First-principles data

## In2AlGa5P6Sb2 (space group Pm)
HSE06 hybrid DFT results
remark: doubtful: it includes the strain energy of another functional's geometry
E_mix (ref. InAl3P3Sb and InGa3P3Sb, both R3m): 12.82 meV per atom